Computed values

Compound & Space group & System & Theory & Remark & Result \\
\hline
diamond-cubic Ge & Fd-3m & B on Ge's site next to S on Ge's site, at the measured lattice, charge 0, spin 1/2, about Cs symmetry & DFT-HSE06 & - & total net spin on boron atoms 0.01 electrons; total net spin on germanium atoms 0.88 electrons; total net spin on sulfur atoms 0.11 electrons \\
hafnon (HfSiO$_{4}$) & - & (B$_{\mathrm{Si}}$ + Y$_{\mathrm{Hf}}$) complex, spin-1/2 center with charge -1, near-Cs symmetry & r2SCAN on HSE06 geometries & - & total net spin on boron atoms -0.01 electrons; total net spin on hafnium atoms 0.00 electrons; total net spin on oxygen atoms 1.00 electrons; total net spin on silicon atoms 0.00 electrons; total net spin on yttrium atoms 0.01 electrons \\
hexagonal BN & - & (C$_{\mathrm{N}}$ + Mg$_{\mathrm{B}}$) complex, measured cell parameters, net charge +1, electron spin 1/2, defect symmetry close to Cs & DD-PBE0 on HSE06 geometries & - & total net spin on boron atoms 0.02 electrons; total net spin on carbon atoms -0.11 electrons; total net spin on magnesium atoms 0.01 electrons; total net spin on nitrogen atoms 1.08 electrons \\
α-quartz SiO$_{2}$ & - & (B$_{\mathrm{Si}}$ + Na$_{\mathrm{i}}$) complex, charge state +1, total spin 1/2, approximate point group C1 & PBEsol on HSE06 geometries & not fully relaxed & total net spin on boron atoms 0.00 electrons; total net spin on sodium atoms 0.00 electrons; total net spin on oxygen atoms 1.01 electrons; total net spin on silicon atoms -0.01 electrons \\
C & Fd-3m & (B$_{\mathrm{C}}$ + Mg$_{\mathrm{C}}$) complex, defect charge +1, total spin 1, approximate point group C3v & r2SCAN on HSE06 geometries & - & total net spin on boron atoms 0.00 electrons; total net spin on carbon atoms 1.89 electrons; total net spin on magnesium atoms 0.11 electrons \\
zinc-blende Si$_{0.5}$Ge$_{0.5}$ & F-43m & (B$_{\mathrm{Si}}$ + F$_{\mathrm{i}}$) complex, chemically ordered alloy, defect charge -1, spin state S = 1/2, approximate point group C3v & DD-PBE0 on HSE06 geometries & this charge is never the stable one; probably depends on the cell's size & total net spin on boron atoms 0.01 electrons; total net spin on fluorine atoms 0.03 electrons; total net spin on germanium atoms 0.56 electrons; total net spin on silicon atoms 0.41 electrons \\